r²SCAN run on BiTiS2 (R-3m) finished: mean Bader charge (Bi) = 0.42 e, mean Bader charge (Ti) = 1.76 e, mean Bader charge (S) = -1.09 e
r²SCAN run on orthorhombic La2Co2Ga (Immm) finished: volume = 20.9 Å³/atom
r²SCAN run on orthorhombic CaPd5Ga2 (Immm) finished: colour CIELAB (L*) = 81, colour CIELAB (a*) = 0.00, colour CIELAB (b*) = 0.00, colour CIELAB (C*) = 0.00
r²SCAN+rVV10 run on La2AsN (P2/c) finished: energy above hull = 131 meV/atom, cohesive energy = 5.66 eV/atom, density = 5.99 g/cm³
r²SCAN run on orthorhombic BaRh3Ge6 (Cmcm) finished: resistivity times mean free path along worst axis = 95.7 ×10⁻¹⁶ Ω m²
r²SCAN+U+rVV10 run on hexagonal TlCu(CO3)(OH) (P6_3/m) finished: energy of formation = -1.18 eV/atom
r²SCAN run on cubic Ca2N (Fd-3m) finished: quadrupole coupling size (N) = 0.499 MHz, highest NQR line (N) = 0.374 MHz
r²SCAN run on Be2Ge2As3P (C2) finished: r2SCAN gap without the coupling = 0.93 eV
r²SCAN run on orthorhombic TiCuZn6 (Amm2) finished: field gradient Vzz (Ti) = 1.50 ×10²¹ V/m², field gradient's asymmetry (Ti) = 0.13, quadrupole coupling size (Ti) = 8.93 MHz, highest NQR line (Ti) = 1.91 MHz, field gradient Vzz (Cu) = 1.33 ×10²¹ V/m², field gradient's asymmetry (Cu) = 0.20
HSE06 run on SrAgScTe2Se (Cmcm) finished: calculated least direct gap = 1.55 eV, calculated band gap with spin-orbit coupling = 1.07 eV, calculated least direct gap with spin-orbit coupling = 1.36 eV
r²SCAN run on microcline (KAlSi3O8) finished: elastic constant (C24) = -26.3 GPa, elastic constant (C25) = -1.5 GPa, elastic constant (C26) = -13.5 GPa, elastic constant (C34) = -22.2 GPa, elastic constant (C35) = -6.8 GPa, elastic constant (C36) = 5.4 GPa
r²SCAN+U+rVV10 run on triclinic C7H14MnO12 (P-1) finished: nearest neighbours (H–O) = 0.97 Å, nearest neighbours (H–C) = 1.08 Å, nearest neighbours (C–O) = 1.25 Å, nearest neighbours (Mn–O) = 2.11 Å